Relaxed structures from a DFT study of a Si vacancy near the interface of pseudomorphic Ge on Si(001)

They can include metastable forms and reference structures, such as a clean host or a free molecule. Learned potentials proposed many of the starting structures, and made any amorphous part.

A periodic cell (Ge120Si119), relaxed in r2SCAN:
239
Lattice="12.174 0 0 0 12.174 0 0 0 33.8162" pbc="T T T"
Ge 7.912 0.609 0.716
Ge 11.563 1.825 0.717
Ge 3.042 3.044 0.715
Ge 6.694 4.261 0.72
Ge 10.348 5.478 0.72
Ge 1.826 6.696 0.715
Ge 5.479 7.915 0.717
Ge 9.13 9.13 0.716
Ge 0.608 10.347 0.714
Ge 4.26 11.567 0.714
Ge 3.651 1.218 2.179
Ge 7.304 2.434 2.182
Ge 10.956 3.651 2.182
Ge 2.434 4.87 2.179
Ge 6.086 6.088 2.181
Ge 9.739 7.305 2.181
Ge 1.217 8.522 2.179
Ge 4.869 9.741 2.179
Ge 8.521 10.957 2.18
Ge 12.172 12.172 2.179
Ge 1.825 0.608 3.636
Ge 5.476 1.826 3.637
Ge 9.13 3.043 3.638
Ge 0.609 4.261 3.637
Ge 4.26 5.479 3.636
Ge 7.912 6.697 3.638
Ge 11.566 7.914 3.637
Ge 3.043 9.132 3.635
Ge 6.695 10.349 3.637
Ge 10.347 11.565 3.636
Ge 6.085 0 5.097
Ge 9.739 1.217 5.097
Ge 1.216 2.434 5.096
Ge 4.868 3.652 5.096
Ge 8.521 4.87 5.096
Ge 0 6.088 5.096
Ge 3.651 7.306 5.096
Ge 7.303 8.523 5.097
Ge 10.956 9.74 5.097
Ge 2.434 10.957 5.097
Ge 7.912 0.608 6.555
Ge 11.565 1.825 6.555
Ge 3.042 3.044 6.555
Ge 6.694 4.261 6.554
Ge 10.348 5.479 6.554
Ge 1.826 6.696 6.555
Ge 5.477 7.915 6.555
Ge 9.13 9.132 6.555
Ge 0.608 10.348 6.556
Ge 4.259 11.566 6.556
Ge -0.001 0 8.017
Ge 3.649 1.219 8.016
Ge 7.302 2.435 8.013
Ge 10.956 3.652 8.014
Ge 2.434 4.87 8.015
Ge 6.085 6.087 8.013
Ge 9.74 7.305 8.013
Ge 1.219 8.521 8.016
Ge 4.868 9.74 8.017
Ge 8.521 10.957 8.015
Ge 1.824 0.609 9.477
Ge 5.475 1.829 9.472
Ge 9.129 3.042 9.47
Ge 0.607 4.261 9.474
Ge 4.26 5.479 9.474
Ge 7.912 6.698 9.469
Ge 11.567 7.911 9.472
Ge 3.044 9.131 9.477
Ge 6.695 10.349 9.475
Ge 10.347 11.565 9.475
Ge 6.084 0.004 10.931
Ge 9.738 1.22 10.933
Ge 1.215 2.437 10.937
Ge 4.87 3.654 10.935
Ge 8.521 4.87 10.926
Ge 12.171 6.086 10.935
Ge 3.652 7.304 10.936
Ge 7.304 8.521 10.933
Ge 10.958 9.736 10.931
Ge 2.434 10.957 10.938
Ge 7.909 0.615 12.388
Ge 11.561 1.83 12.395
Ge 3.043 3.044 12.393
Ge 6.7 4.266 12.39
Ge 10.342 5.474 12.39
Ge 1.824 6.697 12.393
Ge 5.48 7.91 12.395
Ge 9.133 9.125 12.388
Ge 0.605 10.348 12.394
Ge 4.263 11.566 12.394
Ge 8.521 10.957 13.835
Ge 12.172 0.004 13.853
Ge 3.659 1.221 13.854
Ge 7.316 2.446 13.852
Ge 10.952 3.656 13.86
Ge 2.434 4.87 13.853
Ge 6.09 6.085 13.859
Ge 9.726 7.295 13.853
Ge 1.21 8.52 13.854
Ge 4.87 9.737 13.853
Ge 1.829 0.612 15.304
Ge 5.491 1.837 15.304
Ge 9.131 3.053 15.328
Ge 0.606 4.27 15.31
Ge 4.262 5.471 15.309
Ge 7.911 6.688 15.328
Ge 11.552 7.904 15.304
Ge 3.04 9.129 15.304
Ge 6.708 10.341 15.298
Ge 10.334 11.574 15.299
Ge 6.121 0.007 16.746
Ge 10.922 9.734 16.746
Ge 9.748 1.217 16.786
Ge 1.22 2.443 16.768
Ge 4.872 3.65 16.784
Ge 8.521 4.87 16.811
Ge 12.17 6.092 16.785
Ge 3.648 7.299 16.768
Ge 7.295 8.524 16.787
Ge 2.434 10.958 16.766
Si 0.575 10.335 18.128
Si 4.294 11.58 18.127
Si 7.922 0.606 18.194
Si 11.583 1.823 18.178
Si 3.038 3.045 18.178
Si 6.683 4.26 18.209
Si 10.359 5.481 18.209
Si 1.831 6.697 18.18
Si 5.46 7.918 18.179
Si 9.121 9.134 18.194
Si 3.639 1.189 19.509
Si 2.434 4.871 19.544
Si 1.23 8.553 19.512
Si 4.847 9.769 19.513
Si 0.023 12.147 19.513
Si 7.285 2.42 19.559
Si 10.966 3.632 19.55
Si 6.077 6.109 19.551
Si 9.758 7.321 19.56
Si 8.522 10.957 19.567
Si 1.936 0.268 20.853
Si 5.425 1.831 20.905
Si 9.125 3.025 20.905
Si 0.648 4.15 20.909
Si 4.22 5.59 20.909
Si 7.918 6.715 20.906
Si 11.618 7.91 20.906
Si 2.935 9.474 20.855
Si 6.656 10.373 20.905
Si 10.388 11.542 20.905
Si 1.266 2.211 22.215
Si 4.825 3.701 22.247
Si 0.043 6.039 22.247
Si 3.603 7.529 22.216
Si 9.688 1.173 22.259
Si 8.521 4.87 22.252
Si 7.355 8.567 22.26
Si 11.19 9.792 22.29
Si 5.852 12.122 22.289
Si 7.795 0.567 23.596
Si 11.559 1.774 23.6
Si 3.017 3.005 23.601
Si 6.676 4.266 23.6
Si 10.366 5.474 23.601
Si 1.851 6.734 23.602
Si 5.484 7.965 23.601
Si 9.247 9.172 23.596
Si 3.898 11.45 23.65
Si 0.97 10.461 23.653
Si 10.97 3.633 24.945
Si 2.434 4.87 24.939
Si 6.073 6.105 24.946
Si 3.617 1.195 24.99
Si 7.281 2.425 24.954
Si 9.761 7.314 24.955
Si 1.248 8.543 24.992
Si 4.834 9.751 24.993
Si 8.521 10.957 24.959
Si 0.032 12.162 24.993
Si 5.471 1.808 26.327
Si 9.13 3.033 26.301
Si 0.609 4.27 26.315
Si 4.258 5.468 26.316
Si 7.912 6.705 26.302
Si 11.57 7.929 26.329
Si 6.692 10.352 26.325
Si 10.349 11.561 26.325
Si 1.811 0.641 26.383
Si 3.057 9.098 26.384
Si 9.742 1.222 27.681
Si 1.21 2.467 27.717
Si 4.865 3.645 27.681
Si 8.521 4.869 27.661
Si 0.002 6.093 27.682
Si 3.658 7.272 27.718
Si 7.299 8.517 27.681
Si 10.949 9.742 27.694
Si 2.434 10.956 27.703
Si 6.092 12.171 27.694
Si 7.92 0.61 29.049
Si 6.699 4.258 29.034
Si 10.343 5.48 29.035
Si 9.121 9.129 29.049
Si 11.556 1.838 29.058
Si 3.047 3.053 29.061
Si 1.82 6.685 29.062
Si 5.486 7.901 29.058
Si 0.604 10.35 29.057
Si 4.264 11.563 29.056
Si 12.17 0.006 30.412
Si 3.654 1.219 30.413
Si 7.305 2.438 30.406
Si 10.946 3.661 30.413
Si 2.434 4.87 30.427
Si 6.095 6.077 30.413
Si 9.736 7.301 30.406
Si 1.214 8.52 30.413
Si 4.872 9.734 30.412
Si 8.521 10.957 30.41
Si 1.825 0.61 31.772
Si 5.481 1.828 31.771
Si 9.125 3.048 31.775
Si 0.603 4.26 31.777
Si 4.265 5.479 31.777
Si 7.916 6.691 31.775
Si 11.561 7.911 31.771
Si 3.043 9.129 31.772
Si 6.696 10.348 31.773
Si 10.346 11.566 31.773
Si 6.087 0.001 33.128
Si 9.736 1.219 33.128
Si 1.214 2.434 33.13
Si 4.87 3.652 33.131
Si 8.521 4.87 33.135
Si 12.171 6.087 33.131
Si 3.654 7.306 33.13
Si 7.305 8.521 33.127
Si 10.955 9.738 33.127
Si 2.434 10.957 33.126

A periodic cell (Ge120Si119, charge +1, net moment 1 μB), relaxed in r2SCAN:
239
Lattice="12.174 0 0 0 12.174 0 0 0 33.8162" pbc="T T T"
Ge 7.905 0.598 0.702
Ge 11.556 1.816 0.702
Ge 3.037 3.034 0.706
Ge 6.69 4.25 0.701
Ge 10.339 5.467 0.7
Ge 1.817 6.686 0.702
Ge 5.47 7.901 0.702
Ge 9.118 9.116 0.696
Ge 0.598 10.338 0.702
Ge 4.252 11.555 0.705
Ge 3.648 1.21 2.173
Ge 7.301 2.426 2.171
Ge 10.951 3.645 2.17
Ge 2.43 4.863 2.171
Ge 6.084 6.079 2.17
Ge 9.735 7.296 2.168
Ge 1.212 8.514 2.17
Ge 4.866 9.73 2.171
Ge 8.516 10.945 2.167
Ge 12.169 12.166 2.171
Ge 1.821 0.605 3.628
Ge 5.475 1.823 3.629
Ge 9.126 3.039 3.627
Ge 0.604 4.257 3.627
Ge 4.258 5.474 3.627
Ge 7.91 6.692 3.627
Ge 11.56 7.909 3.626
Ge 3.039 9.127 3.627
Ge 6.692 10.344 3.627
Ge 10.342 11.56 3.625
Ge 9.738 1.215 5.094
Ge 1.216 2.433 5.095
Ge 4.87 3.651 5.096
Ge 8.522 4.868 5.095
Ge -0.001 6.085 5.094
Ge 3.653 7.303 5.094
Ge 7.306 8.521 5.096
Ge 10.957 9.738 5.094
Ge 2.435 10.955 5.095
Ge 6.088 12.172 5.096
Ge 7.913 0.611 6.554
Ge 11.564 1.829 6.553
Ge 3.043 3.046 6.553
Ge 6.696 4.263 6.553
Ge 10.347 5.481 6.552
Ge 1.826 6.698 6.55
Ge 5.479 7.916 6.552
Ge 9.132 9.136 6.555
Ge 0.608 10.351 6.552
Ge 4.261 11.568 6.553
Ge 0.004 0.006 8.023
Ge 3.657 1.223 8.024
Ge 7.309 2.44 8.024
Ge 10.959 3.657 8.023
Ge 2.437 4.875 8.021
Ge 6.092 6.092 8.022
Ge 9.743 7.309 8.022
Ge 1.222 8.527 8.02
Ge 4.876 9.744 8.022
Ge 8.529 10.964 8.027
Ge 1.83 0.62 9.48
Ge 5.483 1.835 9.482
Ge 9.134 3.054 9.483
Ge 0.611 4.272 9.48
Ge 4.264 5.486 9.476
Ge 7.918 6.706 9.48
Ge 11.57 7.924 9.478
Ge 3.048 9.14 9.476
Ge 6.702 10.356 9.481
Ge 10.355 11.581 9.486
Ge 3.659 7.314 10.944
Ge 10.965 9.751 10.949
Ge 2.444 10.968 10.947
Ge 6.099 0.01 10.951
Ge 9.753 1.237 10.959
Ge 1.225 2.45 10.95
Ge 4.876 3.665 10.95
Ge 8.528 4.882 10.953
Ge 0.006 6.101 10.95
Ge 7.314 8.531 10.953
Ge 7.925 0.622 12.41
Ge 11.579 1.857 12.42
Ge 3.049 3.062 12.409
Ge 6.7 4.28 12.409
Ge 10.354 5.498 12.411
Ge 1.835 6.713 12.403
Ge 5.483 7.927 12.404
Ge 9.142 9.145 12.409
Ge 0.618 10.365 12.404
Ge 4.27 11.58 12.404
Ge 0.014 0.019 13.873
Ge 3.663 1.234 13.87
Ge 7.316 2.453 13.87
Ge 10.98 3.691 13.895
Ge 2.444 4.892 13.878
Ge 6.089 6.106 13.88
Ge 9.748 7.323 13.884
Ge 1.232 8.54 13.87
Ge 4.879 9.754 13.871
Ge 8.539 10.97 13.879
Ge 1.838 0.63 15.328
Ge 5.487 1.849 15.325
Ge 9.142 3.069 15.323
Ge 4.261 5.506 15.342
Ge 7.913 6.722 15.335
Ge 11.587 7.931 15.33
Ge 3.053 9.155 15.331
Ge 6.705 10.366 15.326
Ge 10.369 11.58 15.334
Ge 0.633 4.318 15.364
Ge 6.092 0.019 16.788
Ge 9.75 1.238 16.786
Ge 1.228 2.458 16.795
Ge 4.874 3.669 16.798
Ge 8.535 4.894 16.791
Ge 3.66 7.339 16.814
Ge 7.306 8.549 16.808
Ge 10.993 9.751 16.801
Ge 2.449 10.981 16.802
Ge 0.046 6.159 16.855
Si 7.923 0.626 18.18
Si 11.573 1.852 18.189
Si 3.043 3.068 18.204
Si 6.705 4.282 18.19
Si 10.363 5.506 18.193
Si 5.475 7.948 18.222
Si 9.158 9.143 18.181
Si 0.64 10.37 18.224
Si 4.275 11.585 18.204
Si 1.871 6.813 18.296
Si 7.303 2.446 19.538
Si 10.957 3.67 19.542
Si 6.101 6.109 19.549
Si 9.772 7.329 19.549
Si 8.556 10.972 19.519
Si 0.007 0.022 19.551
Si 3.639 1.22 19.567
Si 2.444 4.906 19.558
Si 4.873 9.78 19.599
Si 1.328 8.684 19.727
Si 1.805 0.619 20.913
Si 5.476 1.832 20.896
Si 9.129 3.049 20.895
Si 0.606 4.28 20.895
Si 4.269 5.519 20.908
Si 7.937 6.708 20.901
Si 11.601 7.947 20.915
Si 6.75 10.357 20.873
Si 10.356 11.577 20.895
Si 3.165 9.422 21.207
Si 9.711 1.212 22.248
Si 1.192 2.434 22.248
Si 6.048 12.138 22.225
Si 4.857 3.663 22.253
Si 8.521 4.87 22.255
Si 0.005 6.1 22.263
Si 3.667 7.36 22.278
Si 7.309 8.524 22.255
Si 10.954 9.755 22.262
Si 4.112 11.305 23.313
Si 7.877 0.581 23.599
Si 11.538 1.821 23.607
Si 3.031 3.005 23.593
Si 6.694 4.239 23.606
Si 10.348 5.475 23.61
Si 1.841 6.688 23.611
Si 5.509 7.866 23.633
Si 9.129 9.125 23.616
Si 0.596 10.364 23.596
Si 3.584 1.042 24.788
Si 1.221 8.53 24.941
Si 4.843 9.711 24.912
Si 7.278 2.4 24.954
Si 10.937 3.642 24.967
Si 2.43 4.839 24.96
Si 6.099 6.045 24.982
Si 9.737 7.297 24.968
Si 8.503 10.944 24.963
Si 12.151 12.162 24.955
Si 5.41 1.728 26.222
Si 1.819 0.574 26.285
Si 9.106 3.021 26.318
Si 0.598 4.242 26.318
Si 4.252 5.447 26.319
Si 7.916 6.675 26.332
Si 11.567 7.909 26.313
Si 3.042 9.109 26.308
Si 6.664 10.334 26.296
Si 10.326 11.55 26.321
Si 4.837 3.577 27.625
Si 9.723 1.202 27.68
Si 1.216 2.406 27.658
Si 8.511 4.843 27.684
Si 12.167 6.073 27.674
Si 3.641 7.28 27.672
Si 7.281 8.508 27.665
Si 10.945 9.726 27.676
Si 2.423 10.934 27.667
Si 6.06 12.15 27.659
Si 7.889 0.591 29.026
Si 11.561 1.804 29.026
Si 3.031 3.016 29.028
Si 6.665 4.212 29.005
Si 10.34 5.459 29.036
Si 1.817 6.678 29.036
Si 5.463 7.892 29.033
Si 9.112 9.117 29.027
Si 0.6 10.332 29.035
Si 4.244 11.544 29.032
Si 3.641 1.197 30.396
Si 7.289 2.414 30.393
Si 10.955 3.631 30.392
Si 2.427 4.848 30.39
Si 6.068 6.05 30.375
Si 9.724 7.288 30.39
Si 1.207 8.505 30.396
Si 4.856 9.72 30.395
Si 8.505 10.941 30.39
Si 12.165 12.157 30.396
Si 9.122 3.026 31.749
Si 7.895 6.669 31.743
Si 1.816 0.594 31.761
Si 5.466 1.809 31.759
Si 0.603 4.244 31.757
Si 4.25 5.46 31.755
Si 11.551 7.899 31.754
Si 3.032 9.116 31.759
Si 6.682 10.332 31.756
Si 10.334 11.552 31.753
Si 9.73 1.204 33.113
Si 1.211 2.422 33.118
Si 4.861 3.638 33.116
Si 8.514 4.853 33.109
Si 12.165 6.074 33.111
Si 3.644 7.289 33.114
Si 7.292 8.5 33.106
Si 10.945 9.727 33.112
Si 2.426 10.943 33.118
Si 6.078 12.159 33.116

A periodic cell (Ge120Si119, charge +2), relaxed in r2SCAN:
239
Lattice="12.174 0 0 0 12.174 0 0 0 33.8162" pbc="T T T"
Ge 7.908 0.618 0.686
Ge 11.56 1.836 0.692
Ge 3.042 3.053 0.693
Ge 6.694 4.27 0.69
Ge 10.343 5.488 0.69
Ge 1.822 6.705 0.693
Ge 5.475 7.922 0.691
Ge 9.123 9.139 0.689
Ge 0.601 10.357 0.692
Ge 4.256 11.573 0.692
Ge 12.168 0.009 2.165
Ge 3.648 1.226 2.165
Ge 7.3 2.442 2.161
Ge 10.952 3.661 2.163
Ge 2.432 4.879 2.164
Ge 6.084 6.095 2.162
Ge 9.733 7.313 2.161
Ge 1.211 8.53 2.164
Ge 4.865 9.747 2.164
Ge 8.516 10.965 2.161
Ge 1.821 0.618 3.62
Ge 5.476 1.835 3.62
Ge 9.127 3.051 3.619
Ge 0.606 4.271 3.618
Ge 4.259 5.488 3.618
Ge 7.909 6.705 3.618
Ge 11.558 7.921 3.617
Ge 3.037 9.139 3.618
Ge 6.689 10.358 3.619
Ge 10.34 11.573 3.619
Ge 6.082 0.009 5.095
Ge 9.733 1.224 5.095
Ge 1.214 2.445 5.093
Ge 4.869 3.663 5.092
Ge 8.519 4.879 5.091
Ge 12.169 6.096 5.092
Ge 3.648 7.313 5.092
Ge 7.298 8.529 5.092
Ge 10.947 9.745 5.092
Ge 2.427 10.963 5.093
Ge 11.561 1.837 6.549
Ge 3.043 3.054 6.547
Ge 10.344 5.488 6.549
Ge 1.822 6.704 6.546
Ge 5.473 7.92 6.549
Ge 9.121 9.137 6.55
Ge 0.599 10.354 6.547
Ge 4.254 11.571 6.549
Ge 7.908 0.617 6.555
Ge 6.695 4.271 6.55
Ge 12.165 0.008 8.023
Ge 3.65 1.225 8.023
Ge 7.306 2.448 8.03
Ge 10.955 3.664 8.027
Ge 2.436 4.88 8.023
Ge 6.086 6.095 8.029
Ge 9.732 7.312 8.028
Ge 1.207 8.527 8.024
Ge 4.861 9.743 8.027
Ge 8.51 10.959 8.03
Ge 1.821 0.616 9.475
Ge 5.478 1.832 9.479
Ge 9.132 3.061 9.489
Ge 0.61 4.273 9.479
Ge 4.259 5.487 9.482
Ge 7.909 6.703 9.49
Ge 11.558 7.92 9.483
Ge 3.033 9.134 9.479
Ge 6.684 10.345 9.489
Ge 10.338 11.574 9.48
Ge 6.081 0.004 10.958
Ge 9.736 1.228 10.959
Ge 1.218 2.444 10.95
Ge 4.871 3.658 10.955
Ge 8.531 4.888 10.975
Ge 0.002 6.096 10.959
Ge 3.642 7.31 10.959
Ge 7.286 8.518 10.976
Ge 10.945 9.748 10.956
Ge 2.425 10.962 10.95
Ge 7.909 0.615 12.416
Ge 11.566 1.837 12.408
Ge 3.042 3.048 12.408
Ge 6.694 4.267 12.413
Ge 10.362 5.501 12.433
Ge 1.822 6.703 12.423
Ge 5.455 7.903 12.434
Ge 9.123 9.138 12.414
Ge 0.601 10.357 12.408
Ge 4.251 11.568 12.408
Ge 0.003 0.011 13.881
Ge 3.641 1.219 13.881
Ge 7.299 2.441 13.889
Ge 10.968 3.659 13.89
Ge 2.433 4.868 13.886
Ge 6.061 6.065 13.907
Ge 9.755 7.338 13.905
Ge 1.21 8.536 13.886
Ge 4.851 9.746 13.89
Ge 8.516 10.963 13.892
Ge 1.823 0.615 15.35
Ge 5.463 1.826 15.341
Ge 9.132 3.052 15.333
Ge 7.909 6.702 15.313
Ge 6.683 10.352 15.337
Ge 10.355 11.577 15.34
Ge 0.617 4.263 15.353
Ge 4.238 5.425 15.384
Ge 11.579 7.977 15.381
Ge 3.028 9.141 15.352
Ge 6.074 0.008 16.808
Ge 9.738 1.223 16.803
Ge 1.214 2.43 16.839
Ge 8.494 4.878 16.782
Ge 12.169 6.105 16.796
Ge 3.651 7.299 16.796
Ge 7.325 8.526 16.783
Ge 2.43 10.972 16.838
Ge 4.806 3.57 16.89
Ge 11.01 9.829 16.884
Si 7.908 0.615 18.188
Si 11.548 1.85 18.23
Si 6.675 4.244 18.194
Si 10.314 5.517 18.17
Si 1.823 6.702 18.195
Si 5.506 7.887 18.17
Si 9.144 9.16 18.194
Si 4.265 11.551 18.237
Si 2.988 2.877 18.369
Si 0.653 10.52 18.359
Si 7.278 2.423 19.538
Si 10.902 3.699 19.517
Si 2.411 4.846 19.549
Si 6.085 6.075 19.541
Si 9.736 7.33 19.541
Si 1.237 8.559 19.549
Si 4.919 9.703 19.518
Si 8.539 10.981 19.538
Si 0.102 0.256 19.802
Si 3.534 0.961 19.826
Si 5.459 1.787 20.91
Si 9.099 3.049 20.897
Si 0.559 4.256 20.878
Si 4.247 5.474 20.886
Si 7.911 6.703 20.891
Si 11.575 7.932 20.886
Si 3.089 9.151 20.879
Si 6.721 10.356 20.898
Si 10.361 11.617 20.904
Si 1.081 2.253 21.993
Si 2.58 11.169 21.981
Si 4.837 3.631 22.234
Si 8.497 4.875 22.248
Si 12.158 6.096 22.245
Si 3.664 7.312 22.245
Si 7.326 8.531 22.249
Si 10.986 9.778 22.232
Si 6.128 0.001 22.272
Si 9.699 1.232 22.269
Si 2.937 2.936 23.44
Si 0.715 10.48 23.431
Si 7.914 0.617 23.639
Si 11.553 1.835 23.562
Si 6.665 4.257 23.596
Si 10.331 5.49 23.596
Si 1.824 6.704 23.577
Si 5.492 7.918 23.597
Si 9.159 9.151 23.596
Si 4.273 11.573 23.565
Si 0.017 0.013 24.908
Si 3.633 1.222 24.91
Si 10.955 3.664 24.937
Si 2.399 4.811 24.866
Si 1.25 8.602 24.861
Si 4.868 9.743 24.938
Si 7.289 2.448 24.967
Si 6.081 6.086 24.953
Si 9.742 7.322 24.953
Si 8.535 10.959 24.967
Si 1.825 0.618 26.291
Si 5.45 1.838 26.295
Si 9.131 3.05 26.303
Si 0.607 4.264 26.289
Si 4.229 5.448 26.259
Si 7.911 6.704 26.308
Si 11.595 7.963 26.256
Si 3.041 9.144 26.288
Si 6.692 10.358 26.304
Si 10.373 11.571 26.295
Si 0.015 6.118 27.627
Si 3.632 7.29 27.628
Si 6.074 0.011 27.656
Si 9.747 1.223 27.656
Si 1.216 2.441 27.657
Si 4.856 3.659 27.66
Si 8.526 4.879 27.664
Si 7.295 8.528 27.664
Si 10.965 9.749 27.659
Si 2.431 10.966 27.657
Si 7.91 0.617 29.01
Si 11.567 1.837 29.022
Si 3.037 3.051 29.025
Si 6.691 4.269 29.015
Si 10.36 5.502 29.002
Si 1.823 6.704 29.015
Si 5.46 7.907 29.003
Si 9.129 9.14 29.015
Si 0.61 10.357 29.025
Si 4.254 11.571 29.022
Si 12.171 0.009 30.385
Si 3.648 1.223 30.385
Si 7.302 2.442 30.377
Si 10.961 3.671 30.373
Si 2.43 4.879 30.383
Si 6.08 6.093 30.378
Si 9.739 7.315 30.378
Si 1.216 8.529 30.383
Si 4.859 9.736 30.373
Si 8.516 10.965 30.376
Si 1.822 0.617 31.75
Si 5.477 1.833 31.743
Si 9.131 3.059 31.735
Si 0.607 4.272 31.747
Si 4.257 5.486 31.744
Si 7.909 6.705 31.737
Si 11.562 7.923 31.744
Si 3.039 9.136 31.747
Si 6.688 10.35 31.735
Si 10.341 11.575 31.743
Si 6.081 0.003 33.099
Si 9.736 1.23 33.099
Si 1.214 2.444 33.106
Si 4.867 3.659 33.103
Si 8.518 4.879 33.099
Si 12.169 6.097 33.105
Si 3.649 7.311 33.105
Si 7.3 8.529 33.099
Si 10.95 9.749 33.103
Si 2.43 10.963 33.106
